Q: What does r²SCAN give for migration of the Pt interstitial in diniobium nitride (Nb2N) [P-31m, trigonal]?
A: The Bader charge on Pt at the saddle point is -1.29 e, the transition-state platinum magnetic moment is 0 μ_B, the saddle-point relaxation volume is 18.6 Å³, the minimum Pt-Nb distance at the transition state is 2.30 Å and the minimum Pt-N distance at the transition state is 2.77 Å.

Q: What does HSE give for an Os-for-Ga substitution (Os(Ga)) in gallium phosphide (GaP) (charge 0, spin 1/2, about C3v symmetry, nucleus: P with 1 Os at 2.30 Å and 3 Ga at 2.37 Å, 2.3 Å from the atom with the most spin)?
A: The net unpaired spin inside the atomic Voronoi polyhedron is 0.111 electrons, the local s-channel spin population (PAW-sphere projection) is 0.005 electrons, the p-projected spin magnetization within the atom's PAW sphere is 0.042 electrons and the N_d↑ − N_d↓ in the atom's PAW sphere is 0.002 electrons.

Q: What does r2SCAN on r2SCAN+rVV10 geometries give for a surface Cu atom (bonded to H and 8 Cu; level with the adsorbate-free surface's top heavy atom; one of 4 alike) beside adsorbed atomic H on bare (100)-oriented copper surface (θ = 0.99 nm⁻²)?
A: The Bader charge on Cu in the ground state is 0.06 e and the final-state Bader charge of Cu, including the core-hole charge is 0.52 e.

Q: What does r2SCAN+rVV10 on rev-vdW-DF2 geometries give for an ordered monolayer of the phosphonic acid C10H6F17O3P (R-PO(OH)2 → RPO3H* + ½ H2, R = 1H,1H,2H,2H-perfluorodecyl) on bare Ru(0001) (remark: this kind of calculation missed its lab check)?
A: The surface density that minimises the energy per adsorbed molecule (2.27, 2.65 and 3.17 compared) is 3.17 molecules/nm².

Task: estimate the transition-state theory with Eckart tunneling on PBE0-D3(BJ)//ωB97X-D3(BJ) result for the exchange reaction BBr(CH2CH3)2(g) + Zn(C2H5)2(g) → B(CH2CH3)3(g) + Zn(C2H5)Br(g) (remark: not checked against measurements; overstated, as the saddle lies below the reactants).
Answer: decadic logarithm of the reaction rate constant in cm³ per molecule per second at 100 °C in the high-pressure limit -16.4, decadic logarithm of the reaction rate constant in cm³ per molecule per second at 200 °C in the high-pressure limit -16.4, decadic logarithm of the reaction rate constant in cm³ per molecule per second at 300 °C in the high-pressure limit -16.4 and decadic logarithm of the reaction rate constant in cm³ per molecule per second at 400 °C in the high-pressure limit -16.3

Q: What does r2SCAN+rVV10 give for an isolated Pt adatom on strained Mo(110) (in-plane ε_xx = ε_yy = −1.5%) (remark: this method missed its lab check on metal adatoms)?
A: The energy of adsorption from the free atom (negative for stable adsorption) is -6.667 eV.

Task: estimate the RPBE result for a H adatom on Rh(110) (remark: the same calculation in r2SCAN+rVV10 missed its lab check on barriers).
Answer: hopping barrier along the easiest diffusion direction 0.173 eV

Task: estimate the HSE result for an In-for-Hf substitution (In(Hf)) in o-hafnia [Pca21, orthorhombic] (charge +1, spin 1, about C1 symmetry, nucleus: O with 2 Hf at 2.03 to 2.14 Å, 1 O at 2.34 Å and 1 In at 2.44 Å, 2.97 Å from the atom with the most spin) (remark: a lower, rearranged state exists; the electron may be partly the host's own).
Answer: ¹⁷O isotropic hyperfine coupling constant -21.2 MHz, A_dip(¹⁷O) (A∥ = A_iso + 2A_dip) -41.7 MHz, electric quadrupole interaction constant eQV_zz/h of O-17 -9.33 MHz, quadrupolar asymmetry parameter η_Q 0.30, net unpaired spin inside the atomic Voronoi polyhedron 0.526 electrons and local s-channel spin population (PAW-sphere projection) 0.009 electrons

Task: estimate the r²SCAN result for Y diffusing by the vacancy mechanism in dinickel silicide (Ni2Si) [Pnma, orthorhombic] (substitutional on the Ni site, paired with a Ni vacancy, b < a < c setting) (remark: this method missed its lab check; an upper bound).
Answer: activation energy of diffusion at a fixed vacancy concentration 1.08 eV

Task: estimate the r2SCAN on r2SCAN+rVV10 geometries result for a surface Mg atom (bonded to 5 O; 2.2 Å below the adsorbate-free surface's top heavy atom) beside reacted NF3 (split into FN (on Mg and O) and 2 × F (on Mg)) on clean (100)-oriented MgO surface (θ = 0.71 nm⁻²) (remark: other products may be lower).
Answer: Bader charge on Mg in the ground state 1.66 e and final-state Bader charge of Mg, including the core-hole charge 2.25 e

Q: What does r2SCAN with semicore states give for an O atom (bonded to 1 In and 2 Ga at 1.85 to 2.45 Å) in amorphous In-Ga-O with In:Ga = 1:2 (quenched structure 8, no defects) (remark: such values missed their lab check; a learned potential made the glass)?
A: The ¹⁷O quadrupole coupling C_Q (eQV_zz/h) is 4.45 MHz.

Task: estimate the B3LYP-D4/C-PCM with no outer waters result for the [Pb(H2PO4)2(H2O)3] species in an aqueous medium (roughly square pyramidal, singlet, ligand bound by 2 phosphoryl O, protonated at phosphoryl O ×4; ligand, in any protonation state: phosphate).
Answer: bond length r(O-H) at the H bearing the most positive charge 0.973 Å, zero-point vibrational energy 394.0 kJ mol⁻¹ and coordination number of the Pb center 5